cubic YPt3(100) with a cubic ScSb(100) overlayer by r2SCAN+rVV10 -> work of separation 3.31 J/m^2, minimum distance across the interface d_min 2.81 Å, interfacial contact potential -1.03 eV